{"formula": "amorphous InGaZnO4", "case": "O atom (bonded to 3 In; 1.83 Å from the defect) at interstitial H (charge -1; as a hydroxyl; nearest metals Ga at 2.5 Å, In at 2.7 Å, In at 2.9 Å, In at 2.9 Å and Zn at 3.0 Å)", "xc": "r²SCAN", "remark": "such values missed their lab check; a learned potential made the glass; it may ionize in a larger cell; metals trap two of the electrons, and in HSE06 such forms are almost never as stable as charge +1; includes a lasting rearrangement of the glass", "quadrupole coupling C_Q of ¹⁷O [MHz]": 3.82, "field-gradient asymmetry η": 0.43}